Calculated properties

HSE06 on r2SCAN geometries run on glassy InGaZnO4, O atom (bonded to 2 Ga and 1 Zn at 1.83 to 1.91 Å), quenched, defect-free, sample ID 6 (remark: such values missed their lab check; a learned potential made the glass) finished: ¹⁷O NMR quadrupolar coupling parameter C_Q = 5.56 MHz